Computed values

## Ir(111) with one fcc-bound O atom per four top-layer Ir atoms (2×2 periodicity), reacted ZnEt2 (split into C2H5Zn (on Ir) and C2H5 (on Ir)), at a coverage of 0.98/nm²
r2SCAN on r2SCAN+rVV10 geometries results
remark: other products may be lower
work function Φ of the adsorbate/substrate system: 5.26 eV

## pristine (010) facet of Pnma NiSi (smallest lattice constant b), intact adsorbed benzene, at a coverage of 0.89/nm²
r2SCAN on r2SCAN+rVV10 geometries results
remark: the thin slab distorts; the surface is metastable, as it has a lower form
work function Φ of the adsorbate/substrate system: 3.86 eV

## Ru(0001) surface with a 1/4 ML p(2×2) oxygen adlayer in hcp hollow sites, intact adsorbed MeSO3H, at a coverage of 0.99/nm²
r2SCAN on r2SCAN+rVV10 geometries results
remark: at best metastable, as a reacted form is lower
work function Φ of the adsorbate/substrate system: 5.18 eV

## Mo(110)-(2×1) with 0.5 ML of O in threefold hollow sites, intact adsorbed AlMe2(OiPr), at a coverage of 0.89/nm²
r2SCAN on r2SCAN+rVV10 geometries results
remark: at best metastable, as a reacted form is lower
work function Φ of the adsorbate/substrate system: 4.53 eV

## bare Cu(111), intact adsorbed acetylacetone (enol), coverage 1.14 per nm²
r2SCAN on r2SCAN+rVV10 geometries results
work function Φ of the adsorbate/substrate system: 3.67 eV

## adsorbate-free Rh (111) facet, adsorbed product of the step Ru(dmbd)(CO)3 → Ru(dmbd)(CO)2* + CO* (dmbd = 2,3-dimethylbutadiene), at a coverage of 1.01/nm²
r2SCAN on r2SCAN+rVV10 geometries results
remark: the product may have lower forms
work function Φ of the adsorbate/substrate system: 4.68 eV

## bare (110) face of RuAl, reacted PH3 (split into HP (on Ru) and 2 × H (on Ru)), at a coverage of 1.00/nm²
r2SCAN on r2SCAN+rVV10 geometries results
remark: other products may be lower
work function Φ of the adsorbate/substrate system: 4.51 eV

## bare (110) face of NiAl, intact adsorbed WF6, at a coverage of 1.08/nm²
r2SCAN on r2SCAN+rVV10 geometries results
remark: partly dissociated, with a bond stretched by over 18%; may be in another magnetic state; at best metastable, as a reacted form is lower
work function Φ of the adsorbate/substrate system: 5.57 eV